First-principles data

ScAuSnS2Se (space group Cmcm), substitutional lead impurity at the gold site, 1-in-6 replacement; PET-MAD-S 1.6 (machine-learned potential); substitution energy: 0.43 eV
La2MnReIn10 (space group I4/mmm); DFT (LDA); N(E) within ~0.4 eV of EF: 0.641 states/eV per atom; spin polarization ratio near the Fermi energy: -33.18 %; largest local spin magnetic moment μ_spin: 2.881 μ_B
(010)-oriented K2CuNbSe4 surface (space group Fddd), 16.7 Å slab; HISS; E_vac − E_CBM: 3.26 eV
michenerite (PdBiTe), (001)-oriented surface, 13.3 Å slab; optB88-vdW; N(E) within ~0.2 eV of EF: 0.480 states/eV per atom
AgAlTe2 (space group I-42d); B1WC; theoretical max. energy gap near EF: 1.989 eV; theoretical E_LUMO − E_HOMO: 1.989 eV; vs lab value: band gap 2.35 eV (chalcopyrite)
TaTe2H (space group R3m); HSE06+D3(BJ); theoretical max. energy gap near EF: 1.840 eV; theoretical E_LUMO − E_HOMO: 1.840 eV
(100)-oriented Ta3Al2 surface (space group P4/mbm), 6.9 Å slab; WC; electron work function: 4.36 eV
Cd2SeTe (space group Cm), substitutional indium impurity at the cadmium site (site 3 of 4), 1-in-16 replacement; DFT (LDA) (remark: doubtful: it includes the strain energy of another functional's geometry); substitution energy: 0.71 eV
Cu7Al6 (space group R-3m), (10-11) surface, 12.4 Å film; SOGGA; electron work function: 4.51 eV
CaLaY2In8 (space group R3m); DFT (r2SCAN); ρ: 6.764 g/cc; average nearest-neighbor distance ⟨dNN⟩: 3.188 Å; length of lattice vector a: 6.059 Å; length of lattice vector c: 29.54 Å; mean interatomic distance between yttrium and its 16 nearest neighbouring atoms: 3.585 Å; mean interatomic distance between lanthanum and its 16 nearest neighbouring atoms: 3.591 Å
MgSn4ZnO6, 2D form; DFT (LDA) (remark: doubtful); valence band maximum below the vacuum level: 4.98 eV
Zn5SSe2Te2 (space group I-4m2), substitutional antimony impurity at the zinc site (next to 4 Te), 1-in-15 replacement; DD-RSH-CAM (remark: doubtful); theoretical max. energy gap near EF: 0.745 eV